First-principles data

gaseous [GaH3]2, name: gallium trihydride dimer by binary-encounter-Bethe (BEB) theory on G0W0 levels//ωB97X-D3(BJ) (remark: not checked against measurements) -> total electron-impact ionization cross section at 12 eV 0.117 Å², total electron-impact ionization cross section at 15 eV 1.39 Å², total electron-impact ionization cross section at 20 eV 3.48 Å², total electron-impact ionization cross section at 30 eV 6.18 Å², total electron-impact ionization cross section at 50 eV 8.28 Å², total electron-impact ionization cross section at 70 eV 8.67 Å²
a Si dangling bond (backed by two Si and one O) near the interface of HfSiO4 on Si(001), 0.7 Å into the Si from interface 1, the upper (001) face of Si against HfSiO4, total charge 0, reaction: Si-H + H′2 → Si-H′ + HH′ by HISS + transition-state theory with a kT/h prefactor (remark: one path at one site in one model; the same calculation in HSE06 missed its lab check) -> log10 of the zero-point-corrected forward rate per second (at 125 °C) -15.2, log10 of the zero-point-corrected forward rate per second (at 400 °C) -3.5
clean MgO(100) surface with an adsorbed Nb_6 cluster, most stable configuration found, no reaction with the surface by r2SCAN+rVV10 (remark: this method missed its lab check) -> binding energy per atom against isolated adatoms (positive if bound) 2.73 eV, energy to detach one atom as an isolated adatom 3.76 eV, energy per atom relative to the bulk metal 2.37 eV, binding energy per atom against free atoms (positive if bound) 4.39 eV, energy to split into adsorbed clusters of 4 and 2 atoms 3.52 eV, energy to split into adsorbed clusters of 3 and 3 atoms 5.36 eV
bilayer In2S3 in the α-In2Se3 structure, fourfold sides pointing away from the interface, on the sliding path from AbBcA BaCcB to AbBcA CbAaC stacking, -2% in-plane biaxial strain, sites labeled bottom to top, uppercase for anions and lowercase for cations by HSE06-D3(BJ) on r2SCAN+rVV10 geometries (remark: not checked against measurements; a layer's own planes slip at some shifts, so it may keep its form only by symmetry) -> change in the electrostatic potential step (vacuum above minus below) 6.7 mV, switchable 2D polarization (half the magnitude of the change in the vertical dipole per area) 0.030 pC/m
Zr monomer at an A step (square microfacet) on Ru(0001) by r2SCAN+rVV10 (remark: the slab's magnetism may be an artefact) -> energy at the step's foot relative to the terrace -1.144 eV
near-interface H_i at the Al0.25Ga0.75N(0001)/Al2O3 interface, Ga-face (0001) Al0.25Ga0.75N/amorphous Al2O3 interface 1, 4.8 Å on the a-Al2O3 side, bonded to 1 O in charge state +1, to 1 Al in charge state -1 by HSE06 (remark: one site in one model; the H stays a proton, with its electrons on the stack's own atoms; this method missed its lab check) -> effective correlation energy U (charge 0) -2.79 eV
amorphous oxide of In and Zn in the atomic ratio 1:1, In atom (bonded to 5 O; to 4 O without the defect; 2.60 Å from the defect) at interstitial H (charge +1; as a hydroxyl; nearest metals Zn at 2.5 Å, In at 2.6 Å, In at 2.6 Å, In at 2.7 Å and In at 3.1 Å) by LAK on r2SCAN geometries (remark: such values missed their lab check, which had only other elements; a learned potential made the glass; includes a lasting rearrangement of the glass) -> quadrupole coupling C_Q of ¹¹⁵In 196 MHz
reaction of CrO2Cl2 with SiH2Cl2 to form CrO2(SiHCl2)Cl and HCl in the gas phase by PBE0-D3(BJ)//ωB97X-D3(BJ) (remark: not checked against measurements; a species has a lower, rearranged form) -> reaction enthalpy at 298 K 39.3 kJ/mol
gold in Fm-3m, Ni on Au's site at the 1/2⟨110⟩ edge dislocation, b = 1/2⟨110⟩, line direction ⟨112⟩, slip plane (111), defect spacing of 10.0 Å along the line by PBEsol (remark: the same calculation in r2SCAN missed its lab check in other metals) -> binding energy to the dislocation (positive if they attract) 0.12 eV
the reaction HCOOH* → COOH* + H* on Rh(211) precovered with 1.7 hfac per nm², 1.78 nm² cell, hfac: hexafluoroacetylacetonate by RPBE//rev-vdW-DF2 (remark: the layer has a lower arrangement that the search missed; the search may have missed a lower arrangement of the layer; the saddle is mainly another motion than the bond's breaking) -> activation barrier from the adsorbed reactant 0.64 eV, reverse activation barrier from the separately adsorbed products 1.26 eV
amorphous Al2O3 with fluorine, reconstructed, one impact of a neutral 50 eV Ar atom, incidence: normal, impact parameters: 0.41 Å (Al, 1.6 Å deep) and 1.94 Å (O, 0.8 Å deep), slab temperature: 0 K, depth origin: topmost host atom, positive downward by r2SCAN molecular dynamics (remark: one trajectory, not a mean; a learned potential made the glass) -> gain in potential energy (at 0.8 fs) -0.05 eV, gain in potential energy (at 5 fs) 0.01 eV, gain in potential energy (at 9.2 fs) 0.69 eV, gain in potential energy (at 13.4 fs) 4.31 eV, gain in potential energy (at 18.7 fs) 23.75 eV, gain in potential energy (at 19.6 fs) 25.43 eV
clean RuAl(110), surface Al atom (bonded to 6 Ru and 3 Al, and to Ru of the adsorbate; 0.1 Å below the adsorbate-free surface's top heavy atom; one of 2 alike) beside intact adsorbed (2,4-dimethylpentadienyl)(ethylcyclopentadienyl)ruthenium, θ = 1.00 nm⁻² by PBEsol ΔSCF on r2SCAN+rVV10 geometries (remark: its lab check passed, but had no case like this; partly dissociated, with a bond stretched by over 18%; its calibration, in a metal, may not carry over) -> core-level Al 2p3/2 binding energy (from the Fermi level, calibrated to one measured line) 71.82 eV